Calculated properties

Cs2CeGaI6 (space group Fm-3m, No. 225) | r2SCAN+U | heat of formation: -1.48 eV atom⁻¹
ψ-Au3In2 | DFT (r2SCAN) | heat of formation: -0.22 eV atom⁻¹
C4S4Cl2 (space group P1, No. 1) | hybrid DFT (HSE06) | calculated E_g: 1.25 eV
NaMgCd3P3 (space group P2_1/m, No. 11) | hybrid DFT (HSE06) | calculated E_g: 1.01 eV
TlVF6 (space group R-3) | DFT (r2SCAN) | heat of formation: -2.79 eV atom⁻¹
BaGa2Se4 (space group Cccm, No. 66) | DFT (r2SCAN) | net magnetization: 0.00 μB per atom
RbNa(NO3)2 (space group C2) | DFT (r2SCAN) | density: 2.54 g/cm³ | energy above the lowest-energy combination of other phases: 18 meV per atom
pseudobrookite Fe2TiO5, double counting: following, kelvin: 600 | PBEsol+DMFT at 600 K, paramagnetic | largest persistent on-site moment along one axis in the paramagnetic DMFT solution: 4.7 Bohr magnetons | max. local √⟨m_z²⟩ (DMFT): 4.73 Bohr magnetons
InNbO4 (space group P2/c, No. 13) | r2SCANh | calculated direct band gap: 4.79 eV | density: 6.28 g/cm³ | energy above the lowest-energy combination of other phases: -59 meV per atom
Na2CoO3 (space group Cmcm) | hybrid DFT (HSE06) | maximum magnetic moment on an individual atom: 2.98 Bohr magnetons | J_s: 0.00 T | min(E_non-FM) − E_FM: -495 meV per magnetic atom
TlNiCl3 (space group P6_3/mmc, No. 194) | r2SCAN+rVV10 | G: 21.6 GPa | Young's modulus: 55 GPa
CoMn(CO3)2 (space group P2_1/c, No. 14) | DFT (r2SCAN) | calculated E_g: 1.55 eV
Cs3FeO(AsO4) (space group Ima2, No. 46) | r2SCAN+U | heat of formation: -1.68 eV atom⁻¹
KGaCr2O8 (space group C2/m, No. 12) | DFT (r2SCAN) | heat of formation: -1.97 eV atom⁻¹
CsCu2AuTe2 (space group C2/m, No. 12) | r2SCAN+rVV10 | density: 7.41 g/cm³ | cohesive energy per atom: 3.38 eV atom⁻¹
BaIr6P2 (space group P4/mmm, No. 123) | DFT (r2SCAN) | heat of formation: -0.48 eV atom⁻¹
RbYbF3 (space group Pm-3m, No. 221) | DFT (PBE) | density: 5.32 g/cm³ | energy above the lowest-energy combination of other phases: -22 meV per atom | cohesive energy per atom: 4.47 eV atom⁻¹ | D(E_F): 0.79 per eV per atom
Al2Te3 (space group Cc) | DFT (r2SCAN) | density: 4.43 g/cm³ | cohesive energy per atom: 3.35 eV atom⁻¹; vs measured: Al2Te3 (hexagonal, P63mc): density 4.5 g/cm³; Al2Te3 (phase not stated): cohesive energy 3.36 eV per atom (heats of formation)
K3Ru4P5 (space group C2/m, No. 12) | r2SCAN+rVV10 | V/N: 21.3 Å^3/atom
(PBr4)(IBr2) (space group P-42_1m, No. 113) | r2SCAN+D4 | density: 3.49 g/cm³ | energy above the lowest-energy combination of other phases: -8 meV per atom
HfNiBe2 (space group Cmcm) | DFT (r2SCAN) | density: 8.79 g/cm³ | energy above the lowest-energy combination of other phases: 90 meV per atom | cohesive energy per atom: 4.96 eV atom⁻¹ | D(E_F): 0.60 per eV per atom
NaNdSe2 (space group P-3m1, No. 164) | hybrid DFT (HSE06) (remark: 4f levels left out) | calculated direct band gap: 3.05 eV
PtTi2O6 (space group P-31m) | r2SCAN+rVV10 | net magnetization: 0.00 μB per atom
NaMnB2O5 (space group P-1) | r2SCAN+U | density: 3.17 g/cm³ | energy above the lowest-energy combination of other phases: 62 meV per atom